Calculated properties

CoIr₅ in P2/m, No. 10
functional: PBEsol
R(589 nm): 76.08 %
n at 589 nm: 2.961
extinction coefficient at 589 nm: 5.817
n at 193 nm: 0.905
extinction coefficient at 193 nm: 1.992

Zr₅CSb₃ in P6₃/mcm, No. 193, neutral V_{Zr} (17-fold site), 36 atoms/cell
functional: HSE06
DOS within ~0.4 eV of EF: 0.378 states/eV per atom

Ba3Sn2O7 in I4/mmm, In substituting for Sn, 1 in 4
functional: HSE06
remark: doubtful: the cell isn't fully relaxed
calculated largest Eg near the Fermi energy: 2.825 eV
calculated occupied-unoccupied gap: 0.302 eV
total spin magnetic moment of the cell: 1 μB
highest spin magnetic moment among all atomic sites: 0.761 μB

BaMg2Au in Cmcm, (001) surface, 8.4 Å film
functional: r2SCAN
mean NN distance: 2.908 Å
separation of the film's two opposite outermost atomic planes: 7.052 Å
smallest interatomic separation: 2.753 Å

Pd₂PtTe₆ in R3̄, No. 148, (101̄1) facet, film thickness 11.3 Å
functional: r²SCAN+SOC
DOS within ~0.2 eV of EF: 0.407 states/eV per atom

PtMn₃S₈ in R3̄m, No. 166
functional: rVV10
length of lattice vector a: 6.850 Å
c-axis length: 17.05 Å

Hg₂Cd₃STe₄ in R3m, No. 160
functional: r2SCAN
formation energy from the elements: -0.43 eV/atom

In₂PdCa in Cmcm, No. 63, (001) facet, film thickness 3.9 Å
functional: PBEsol
work function φ: 3.73 eV

Hg₂MgSe₃ in Imm2, No. 44, (100) facet, film thickness 10.8 Å
functional: LDA
calculated energy gap: 0.86 eV

Si5C3 in I-42m, Sb substituting for Si (4-fold site), 4% Sb
functional: HSE06
calculated largest Eg near the Fermi energy: 0.657 eV
calculated occupied-unoccupied gap: 0.000 eV

MnNiF6 in R-3, Mg substituting for Mn, 1 in 4
functional: optB88-vdW
total spin magnetic moment of the cell: 15 μB
highest spin magnetic moment among all atomic sites: 2.731 μB

InCu₂TlCl₆ in R3̄, No. 148, neutral Cl_{In}, 40 atoms/cell
functional: PBEsol
remark: doubtful: the moment doesn't fit the electron count, so bands are partly filled on this k-mesh
total spin magnetic moment of the cell: 0.999 μB
highest spin magnetic moment among all atomic sites: 0.196 μB

Y₂SiSe in I4₁/amd, No. 141
functional: PBEsol
lowest zone-centre optic mode frequency (negative when imaginary): 93.28 1/cm

Cu₉Hf₂Sc in C2/m, No. 12, Pd_{Cu} (site 3 of 3), 1-in-27 replacement
functional: PET-MAD-S 1.6 (machine-learned potential)
ΔE_sub: -0.76 eV

Re₂Mo₃S₇Te₃ in Cm, No. 8, neutral S_{Mo} (next to 6 S), 30-atom host supercell, chemical potentials taken from the elemental phases
functional: rev-vdW-DF2
remark: doubtful: it includes the strain energy of another functional's geometry
formation energy E_f: 5.43 eV

Ga₂Zn₂Hf in Cmcm, No. 63, (001) facet, film thickness 7.7 Å
functional: r2SCAN
surface energy σ: 1.59 J m-2

Y₆Si₂SbTe₃ in P1̄, No. 2
functional: r2SCAN
DOS within ~0.4 eV of EF: 0.231 states/eV per atom

FeNbGe in Pnma, No. 62, (010) facet, film thickness 9.5 Å
functional: PBEsol
surface energy σ: 2.49 J m-2

GaAg₂GeTe₄ in I4̄, No. 82, neutral V_{Ga}, 32-atom host supercell, chemical potentials taken from the elemental phases
functional: HSE06
remark: doubtful: it includes the strain energy of another functional's geometry
formation energy E_f: 0.05 eV

AgGeAsO₅ in C2/c, No. 15, neutral V_{As}, 32-atom host supercell, chemical potentials taken from the elemental phases
functional: LDA
remark: doubtful: it includes the strain energy of another functional's geometry
formation energy E_f: 6.62 eV

Ag8InGa2 in Cm
functional: r2SCAN
average volume per atom: 17.5 Å3/atom

Cs3Ag2Cl3Br2 in I4/mmm
functional: r2SCAN
harmonic mean of the directional hole effective masses: 1.004 m_0

Hf3TaRh2 in P4/mmm, (110) surface, 4.6 Å film
functional: PBEsol
surface energy σ: 1.92 J m-2

Hf₂GeSb in R3m, No. 160, Bi_{Sb}, 1-in-13 replacement
functional: LDA
remark: doubtful: it includes the strain energy of another functional's geometry
ΔE_sub: 0.67 eV

IrTi₂Ge₂ in P4/mnc, No. 128, (101) facet, film thickness 9.6 Å
functional: r²SCAN+SOC
DOS within ~0.2 eV of EF: 0.578 states/eV per atom

AlCdLa₃S₇ in P6₃, No. 173, neutral Alᵢ, 24-atom host supercell, chemical potentials taken from the elemental phases
functional: HSE06
remark: doubtful: it includes the strain energy of another functional's geometry
formation energy E_f: 2.71 eV

Ni₅Mn in P6̄2m, No. 189, (101̄0) facet, film thickness 7.4 Å
functional: optB88-vdW
magnetic moment: 1.11 Bohr magnetons per atom

RhRu₃La₂Ge₄ in P4̄m2, No. 115, neutral V_{La}, 30 atoms/cell
functional: r2SCAN
average nearest-neighbor outward relaxation at the defect site: -0.009 Å
maximum host-atom displacement: 0.046 Å

tin(II) bromide in P6₃/m, No. 176, neutral Sn_{Br} (2-fold site), 36 atoms/cell
functional: HSE06
calculated largest Eg near the Fermi energy: 1.310 eV
calculated occupied-unoccupied gap: 0.820 eV
total spin magnetic moment of the cell: 1 μB
highest spin magnetic moment among all atomic sites: 0.228 μB
experiment: undoped SnBr2 (Pnma): band gap 3.4 eV

L12 Rh₃Ta, Bi_{Ta}, 1-in-8 replacement
functional: HSE12
DOS within ~0.4 eV of EF: 0.328 states/eV per atom

palladium monotelluride in R3m, No. 160, (112̄0) facet, film thickness 5.5 Å
functional: r2SCAN
DOS within ~0.2 eV of EF: 0.486 states/eV per atom

FeCl4 in Cmmm, neutral Cl vacancy (1-fold site), 40-atom cell, Fe-rich
functional: SevenNet-l3i5 (machine-learned potential)
remark: doubtful: it includes the strain energy of another functional's geometry
formation energy E_f: -0.49 eV